Simulation summary

Q: What does a mean-field microkinetic model on rev-vdW-DF2 (worse than guessing on published processes) give for thermal ALD of Ir on Ir(100) from IrF6, then CH3OH (doses: 10 Pa for 2 s then 100 Pa for 10 s, with 5 s purges) (remark: this model missed its lab check; saturation is unsure, as dense layers rebuild the surface; no growth of Ir, with solid C favoured; that may be false, as this functional puts deposition too far uphill)?
A: The net Ir growth per cycle at 100 °C is 0.00 atoms/nm², the net Ir growth per cycle at 300 °C is 0.00 atoms/nm² and the net Ir growth per cycle at 400 °C is -0.065 atoms/nm².